DFT results

Eu2Pd3AuGa4 [#115]
functional: DFT (r2SCAN)
bulk elastic modulus: 80 GPa

ScIr2O6 [#136]
functional: DFT (r2SCAN)
bulk elastic modulus: 245 GPa